Computed values

Compound  Space group  System  Theory  Remark  Result
(10-10)-oriented MoPd2Au2 surface  P-3m1, #164  film 7.2 angstroms in thickness  r²SCAN  -  average distance from each atom to its closest neighbor 2.690 Å; vertical distance between the film's topmost and bottommost nuclei 6.358 Å; shortest interatomic contact 2.570 Å
(110)-oriented Ta5WMo4 surface  P4/mmm, #123  film 9.0 angstroms in thickness  r²SCAN  -  average distance from each atom to its closest neighbor 2.732 Å; vertical distance between the film's topmost and bottommost nuclei 6.794 Å; shortest interatomic contact 2.705 Å
IrCo2Ag  R-3m, #166  -  PET-OMat-S (machine-learned potential)  -  cell volume per atom 13.7 A^3/atom
Cd3STe2  P1, #1  iodine-on-tellurium substitution (site 1 of 4), 1/8 substitution  SG4  doubtful: it includes the strain energy of another functional's geometry  substitution energy 0.34 eV
HfSnPt2Se8  C2/m, #12  -  rVV10  -  D(E) averaged from about 0.4 eV below to about 0.4 eV above EF 0.265 states/eV per atom
(11-20)-oriented Nb4AlSiC2 surface  P-6m2, #187  film 7.8 angstroms in thickness  MACE-MPA-0 (machine-learned potential)  -  E_surf 2.27 J/m^2
MnAuCu6  P-6m2, #187  -  r²SCAN  not the ground state  cell length a 5.257 Å; lattice constant c 4.258 Å
(001)-oriented ZrIr surface  Cmcm, #63  film 6.5 angstroms in thickness  r²SCAN+SOC  doubtful: it includes the strain energy of another functional's geometry  E_surf 2.18 J/m^2
Ta2W3MoN6  P3m1, #156  neutral molybdenum vacancy, vs. pure elements, 48 atoms/cell  r²SCAN+SOC  doubtful: it includes the strain energy of another functional's geometry  formation energy E_f 0.38 eV
Cd4SSeTe2  Amm2, #38  -  SevenNet-l3i5 (machine-learned potential)  -  incompressibility 40 GPa
rock-salt ZnO  -  nitrogen-on-oxygen substitution, doped with 25% nitrogen  r²SCAN  -  cell length a 4.273 Å; mean distance between the dopant and its 6 nearest neighbours 2.136 Å; change in cell volume per atom -0.400 %
(001)-oriented K2NiF4-type Sr2CrO4 surface  -  film 6.3 angstroms in thickness  LDA  -  work function 2.78 eV
BaOsF6  R-3m, #166  -  GGA-PBEsol  -  cell volume per atom 14.6 A^3/atom
Cs4CrSeS3  Cm, #8  -  r²SCAN  -  cell volume per atom 38.0 A^3/atom
(11-20)-oriented LiSn3BiTe5 surface  R3m, #160  film 4.4 angstroms in thickness  HSEsol  -  electron affinity χ 3.58 eV
P2S5  C2/c, #15  arsenic-on-sulfur substitution (site 2 of 3), 1/40 substitution  DD-r²SCANH  -  calculated widest DOS gap near the Fermi level EF 1.922 eV; calculated HOMO-LUMO energy gap ΔEHL 1.922 eV; total spin moment per cell 1 μB; largest on-site spin moment 0.340 μB